Nd-Au-Bi compound Nd3Au3Bi4 (space group I-43d); r2SCAN+rVV10; elastic shear modulus 40 GPa; elastic modulus (E) 102 GPa
alpha-SV3; DFT (r2SCAN); elastic shear modulus 104 GPa; elastic modulus (E) 268 GPa